| compound | symmetry | case | method | theoretical band gap [eV] |
|---|---|---|---|---|
| tetragonal Ba4ZrTiSn2O12 | I4/mmm, No. 139 | - | r²SCANh | 3.7 |
| alpha-LiAlO2(11-20) slab | - | 8.5 Å film | HSE06@PBE | 5.2 |
| tetragonal Ba6GaBiO2 | P4/mmm, No. 123 | - | r2SCAN | 0.0 |
| monoclinic HfZrS4 | C2/m, No. 12 | - | LDA | 0.6 |